First-principles data

Y<sub>4</sub>PtAl<sub>3</sub> (space group Pmm2), neutral Pt monovacancy, supercell size: 32 atoms, reference: pure elements; r2SCAN+D3(BJ)-ATM+SOC (remark: doubtful: it includes the strain energy of another functional's geometry); ΔE<sub>f</sub>: 3.50 eV
RbGeO<sub>6</sub>I (space group P312), neutral Ar interstitial, simulation box of 27 atoms; HSE06; largest displacement of a host atom: 0.231 Å
MgScCu2Ga2 (space group P-3m1), (11-20) surface, 4.2 Å film; r2SCAN+D3(BJ); calculated VBM–CBM gap: 0.00 eV
CaPt<sub>4</sub>Ge<sub>2</sub> (space group P4<sub>2</sub>/mnm), (001) facet, film 9.8 angstroms in thickness; HSE06; work function Φ: 4.42 eV
CoPtNi<sub>2</sub> (space group I4/mmm), (100) facet, film 9.0 angstroms in thickness; PBEsol; work function Φ: 5.09 eV
TaSn<sub>2</sub>S<sub>2</sub>Se<sub>4</sub> (space group C2/m), nanosheet, 2L; HSE06+D3(BJ); work function Φ: 5.50 eV
SrRhCoSi2 (space group I-4m2), (100) surface, 4.0 Å film; HSE06; work function Φ: 3.76 eV
Zr<sub>2</sub>CrZn (space group P4/mmm); r2SCAN; lattice constant a: 3.300 Å; c: 6.499 Å; ρ: 7.035 g/cm3; mean distance to the closest neighbouring atom: 2.816 Å; shortest nearest-neighbor distance: 2.787 Å
Cd<sub>4</sub>SeTe<sub>3</sub> (space group Pc), neutral Te monovacancy (site 2 of 3), supercell size: 32 atoms, reference: pure elements; LDA (remark: doubtful: it includes the strain energy of another functional's geometry); ΔE<sub>f</sub>: 2.79 eV
TiNb<sub>2</sub>WAl<sub>12</sub> (space group Cmm2), neutral W-on-Nb antisite (site 2 of 2), supercell size: 48 atoms, reference: pure elements; PBEsol; ΔE<sub>f</sub>: 1.13 eV
TiAg<sub>2</sub>Cu<sub>3</sub>Al<sub>4</sub> (space group Cm); PET-OMat-S (machine-learned potential) (remark: without LO-TO splitting); highest phonon wavenumber at q = 0 (without LO–TO splitting): 352 cm⁻¹
SrLaCu<sub>2</sub>Sb<sub>2</sub> (space group P-3m1); LDA (remark: doubtful: it includes the strain energy of another functional's geometry); ΔE<sub>f</sub>: -0.75 eV per atom